First-principles data

Rb2B4N4S (space group P63/mmc) by r2SCAN => density 2.43 g/cm³, energy above competing phases 44 meV/atom, cohesive energy 5.69 eV/atom
Ag₄BrCl₃ (space group Pm-3m) by r2SCAN+rVV10 => density 5.96 g/cm³, energy above competing phases 5 meV/atom, cohesive energy 2.87 eV/atom
Y₃Ni₂PdTl₃ (space group P-62m) by r2SCAN => density 9.67 g/cm³, energy above competing phases 36 meV/atom, cohesive energy 4.03 eV/atom, states at Fermi level 0.73 per eV per atom
Pr₂Ni₂In (space group P4/mbm) by r2SCAN => density 7.77 g/cm³, energy above competing phases 23 meV/atom, states at Fermi level 0.63 per eV per atom
cubic antiperovskite Sr₃AsN by r2SCAN+rVV10 => density 4.49 g/cm³, energy above competing phases 27 meV/atom, cohesive energy 3.85 eV/atom
PdS₂ (space group Pnnm) by r2SCAN => density 5.31 g/cm³, cohesive energy 3.59 eV/atom, states at Fermi level 0.48 per eV per atom [experiment: PdS2 (Pbca): density = 4.75 g/cm³]
SrGa2B2O7 (space group Cmcm) by r2SCAN => density 4.28 g/cm³, energy above competing phases 5 meV/atom, cohesive energy 5.88 eV/atom
ThBrF₃ (space group Pnma) by r2SCAN+rVV10 => density 7.18 g/cm³, energy above competing phases -28 meV/atom, cohesive energy 5.96 eV/atom
LaAgO₂ (space group R-3m) by r2SCAN => density 5.96 g/cm³, energy above competing phases 22 meV/atom, cohesive energy 5.48 eV/atom
ScTiCu4 (space group P4/mmm) by r2SCAN => density 6.88 g/cm³, energy above competing phases 15 meV/atom, cohesive energy 4.23 eV/atom, states at Fermi level 0.26 per eV per atom
TlAgTe (space group Pnma) by r2SCAN+rVV10 => density 8.79 g/cm³, energy above competing phases -15 meV/atom, cohesive energy 2.92 eV/atom
YRhGa (space group Pnma) by PBE => density 7.55 g/cm³, energy above competing phases -64 meV/atom, cohesive energy 5.06 eV/atom, states at Fermi level 0.62 per eV per atom
orthorhombic InS by r2SCAN+rVV10 => density 5.15 g/cm³, energy above competing phases -35 meV/atom, cohesive energy 3.57 eV/atom [experiment: density = 5.2 g/cm³ (orthorhombic, 298 K)]
Rb₂PtF₆ (space group P-3m1) by r2SCAN => density 5.45 g/cm³, energy above competing phases -73 meV/atom, cohesive energy 3.77 eV/atom
Zn (space group P-3m1) by r2SCAN => density 7.41 g/cm³, energy above competing phases 15 meV/atom, cohesive energy 1.46 eV/atom, states at Fermi level 0.21 per eV per atom [experiment: Zn (P63/mmc): cohesive energy = 31.2 kcal/mol (298 K); Zn (hcp, P63/mmc): density = 7100 kg/m³ (293 K)]
Ca₂SmNi₂ (space group C2/m) by PBEsol => density 4.75 g/cm³, states at Fermi level 0.63 per eV per atom
Mo₂SbS₂ (space group P2₁/m) by r2SCAN => density 6.53 g/cm³, energy above competing phases -7 meV/atom, cohesive energy 4.55 eV/atom, states at Fermi level 0.36 per eV per atom
NaTl₂YCl₆ (space group I4/m) by r2SCAN+rVV10 => density 4.36 g/cm³, energy above competing phases 19 meV/atom, cohesive energy 3.81 eV/atom
ScMg3 (space group Fm-3m) by r2SCAN => density 2.19 g/cm³, energy above competing phases -8 meV/atom, cohesive energy 2.32 eV/atom, states at Fermi level 0.52 per eV per atom
PrNb₆Sn₆ (space group P6/mmm) by r2SCAN => density 8.32 g/cm³, energy above competing phases -24 meV/atom, states at Fermi level 0.19 per eV per atom
NaYS2 (space group R-3m) by r2SCAN+rVV10 => density 3.27 g/cm³, energy above competing phases -150 meV/atom, cohesive energy 5.06 eV/atom
Zr₂Sb₂S₇ (space group C2/m) by r2SCAN+rVV10 => density 3.95 g/cm³, cohesive energy 4.63 eV/atom
NaAlF₄ (space group Cmcm) by r2SCAN+rVV10 => density 2.99 g/cm³, energy above competing phases 7 meV/atom, cohesive energy 5.04 eV/atom
CaBe₂P₂ (space group P-3m1) by r2SCAN+rVV10 => density 2.51 g/cm³, cohesive energy 4.28 eV/atom
Rb₂Zn₃O₄ (space group C2/c) by r2SCAN => density 5.15 g/cm³, energy above competing phases -28 meV/atom, cohesive energy 3.48 eV/atom
TbNi₄In (space group F-43m) by r2SCAN => density 9.91 g/cm³, energy above competing phases -24 meV/atom, states at Fermi level 0.68 per eV per atom
Sr₂BiCuO₆ (space group C2/m) by r2SCAN => density 6.95 g/cm³, energy above competing phases 72 meV/atom, cohesive energy 4.47 eV/atom, states at Fermi level 0.03 per eV per atom
CsPO₃ (space group Pnma) by r2SCAN => density 3.55 g/cm³, energy above competing phases 13 meV/atom, cohesive energy 4.96 eV/atom
La₂MnRuGa₂ (space group P-4m2) by r2SCAN => density 6.98 g/cm³, cohesive energy 4.34 eV/atom, states at Fermi level 0.466 per eV per atom
B20 PtAl (space group P2₁3), spin-unpolarized by r2SCAN => density 12.70 g/cm³, cohesive energy 5.75 eV/atom, states at Fermi level 0.143 per eV per atom [experiment: PtAl (P213): density = 12.8 g/cm³ (X-ray)]
TbAl (space group Pbcm) by r2SCAN => density 6.59 g/cm³, energy above competing phases -17 meV/atom, states at Fermi level 0.52 per eV per atom [experiment: density = 6.621 g/cm³ (X-ray density)]
CaTbAl₆ (space group P-6m2) by r2SCAN => density 3.72 g/cm³, states at Fermi level 0.375 per eV per atom